DFT results

| Formula | Space group | System | lab value | Method | Remark | Result |
|---|---|---|---|---|---|---|
| rhombohedral As1 In5 P4 | R3m, #160 | +2.25% shear strain between [0001] and [1-100] | - | LAK | - | harmonic average of the effective mass of holes over crystal directions 0.198 m0; energy relative to the unstrained structure 1.227 meV per atom; tangential stress 0.642 GPa |
| B2 RhAl | Pm-3m | - | - | DFT-PBE | - | average volume per atom 13.6 Å^3/atom |
| 14H-SiC | - | +0.5% biaxial strain in the (10-10) plane | unstrained SiC (phase not stated): electron mass = 0.6 m_e | DFT-r2SCAN | - | electron band mass 0.47 m0 |
| C | - | sheet, +3% uniaxial strain along a shortest lattice vector | - | LCBOP (force field) | without LO-TO splitting | ω_max(Γ) 1519 cm^-1 |
| orthorhombic O10 Ta3 V1 | Amm2, #38 | +1.5% shear strain between [001] and [100] | - | DFT-PBE | doubtful | electron band mass 1.78 m0 |
| monoclinic Co1 Ge1 Ir1 Si1 | P21, #4 | -0.75% uniaxial strain along [100] | - | PET-OMat-S (machine-learned potential) | - | energy relative to the unstrained structure 0.382 meV per atom; uniaxial stress (tension positive) -1.221 GPa |
| orthorhombic Sb2Se3 | Pnma | -1.5% biaxial strain in the (100) plane | - | r2SCAN+D3(BJ) | - | distance from Sb to its farthest first-shell neighbor 2.992 Å; (100) out-of-plane strain 1.614 % |
| rhombohedral Ag1 Au4 La2 Pb1 | R-3m, #166 | -3% biaxial strain in the (10-10) plane | - | DFT-PBE | - | (10-10) out-of-plane strain 5.569 % |